Calculated properties

hexagonal hafnium diboride (uniaxial [1-100] strain of +2%) was studied in PBEsol, where its lowest zone-center optical phonon frequency (negative if imaginary) equals 437.0 cm^-1.